We ran ωB97X-D3(BJ) on the transition state of the gas-phase silylation ZnCl2 + Si2Cl6 → Zn(SiCl3)Cl + SiCl4 (singlet path) and found that its bond-breaking Zn···Cl distance is 2.47 Å, its Mayer bond order of the breaking Zn–Cl bond is 0.40, its silicon–silicon separation in the breaking bond is 2.76 Å, its Mayer bond order of the scissile Si–Si bond is 0.43, its Zn-Si distance (forming bond) is 2.47 Å and its Zn–Si Mayer bond order (forming bond) is 0.48.